Simulation summary

TlYCrCl6 [C2]
functional: r²SCAN+U+rVV10 shifted to the HSE06 gap
index of refraction at 589 nm along a principal axis tilted 36° from a: 1.77
refractive index along the b axis at 589 nm: 1.79
589 nm refractive index for polarization 39° off the c-axis: 1.80

β-potassium chromate
functional: r²SCAN shifted to the HSE06 gap
refractive index at 589 nm for light polarized along a: 1.90
refractive index along the b axis at 589 nm: 1.88
index of refraction along c at a wavelength of 589 nm: 1.88
measured: refractive index = 1.722 (tarapacaite, α, orthorhombic, single crystal, at 589 nm), refractive index = 1.74 (rhombic, at 589 nm)

Cs2Ga3(As3O10)(AsO4)2 [C2/c]
functional: r²SCAN shifted to the HSE06 gap
589 nm refractive index for polarization 21° off the c-axis: 1.70
refractive index along the b axis at 589 nm: 1.70
index of refraction at 589 nm along a principal axis tilted 25° from a: 1.73

sodium calcium antimonide (NaCaSb) [P-62m]
functional: r²SCAN+rVV10 shifted to the HSE06 gap
n⊥c (λ = 589 nm): 3.66
index of refraction along c at a wavelength of 589 nm: 4.06